Sr2AlFeO6 (Fm-3m) was studied in WC (remark: not the ground state), where its maximum atom-resolved spin moment equals 2.053 μB. BaIrF6 (R-3m) (-0.75% biaxial strain in the (11-20) plane) was studied in r2SCAN meta-GGA (remark: doubtful: the cells may be in different spin or electronic states, so their differences needn't come from the stated change), where its maximum atom-resolved spin moment equals 0.597 μB, its strain energy equals -14.90 meV per atom and its half-trace of the in-plane stress tensor (compression negative) equals -0.662 GPa. Within HSE06 hybrid DFT, FeLa₂NaO₆ (#148) is found to have a maximum atom-resolved spin moment of 2.750 μB. Within r2SCAN meta-GGA, MoKCs₂Br₃F₃ (#42) (remark: doubtful: two programs disagree under PBEsol) is found to have a maximum atom-resolved spin moment of 1.902 μB.